First-principles data

We ran r²SCAN+rVV10 on monoclinic K3Pb2USe6 (#12) and found that its electron mass (at 5° from [101]) is 12 m_e, its electron mass (along b) is 16 m_e and its electron mass (at 3° from [10−1]) is 16 m_e.

We ran r²SCAN+rVV10 on SbTe5 (P2/m) and found that its mean Bader charge (Sb) is 0.50 e and its mean Bader charge (Te) is -0.10 e.

We ran r²SCAN+U on MnSn2F11 (C2) and found that its electron density of states mass is 1.0 m_e, its effective density of conduction states at 300 K is 2.6e+19 per cm³, its distance to the next conduction band of its spin is 0.64 eV, its distance to the conduction bottom of the other spin is 2.13 eV, its hole mass is 32 m_e and its hole density of states mass is 9.1 m_e.

We ran DFT (r2SCAN) on FeSc7Cl12 (R-3) and found that its electron mass (along c) is 6.2 m_e.

When cubic Ba2GdUO6 (#225) is calculated with r²SCAN+U, the distance to the next valence band of its spin is 1.15 eV and the distance to the valence top of the other spin is 1.42 eV.

When orthorhombic WPd2Pt3 (#65) is calculated with DFT (r2SCAN), the states at the Fermi level per eV per atom of its element (W 5d) is 1.00, the states at the Fermi level per eV per atom of its element (Pd 4d) is 0.42 and the states at the Fermi level per eV per atom of its element (Pt 5d) is 0.41.

We ran r²SCAN + SOC on NaTlCaBr4 (Imma) and found that its valence spin splitting is 0.00 meV, its valence spin splitting coefficient α is 0.00 eV Å, its conduction spin splitting is 0.00 meV and its conduction spin splitting coefficient α is 0.00 eV Å.

We ran r²SCAN+rVV10 shifted to the HSE06 gap on trigonal CrPoBr (#156) and found that its refractive index at long wavelengths is 2.90, its electronic permittivity is 8.43, its refractive index at 589 nm is 4.02, its birefringence at long wavelengths is 0.381, its birefringence at 589 nm is 0.657 and its onset of direct absorption at 1 per μm is 1.93 eV.